DFT-PBEsol run on Cs3RbS2 in P-4m2 finished: bulk modulus = 16 GPa
SevenNet-l3i5+D3(BJ) (machine-learned potential) run on LiNbOsSi in F-43m finished: energy of formation = -0.4 eV per atom
PET-MAD-S 1.6 (machine-learned potential) run on Ge2C in I-4m2 finished: volume = 15 Å³ per atom
BLYP run on Rb2MgI4 in I4/mmm finished: mean electron mass = 0.43 electron masses
rev-vdW-DF2 run on P2Te in P2_1/m, using the P2Se cell parameters finished: density of states within about 0.2 eV of the Fermi level = 0.338 states/eV per atom
MACE-MPA-0 (machine-learned potential) run on La2Mn2O3Te2 in I4/mmm, -2.4% (100) biaxial strain, out-of-plane dimension fixed finished: energy relative to the unstrained cell = 14.21 meV/atom, mean in-plane stress, positive in tension = -4.955 GPa
SevenNet-l3i5 (machine-learned potential) run on Sn3Si in Pmma finished: volume = 32 Å³ per atom
DFT-r2SCAN run on Ba2BiTaO6 in R-3 finished: volume = 16 Å³ per atom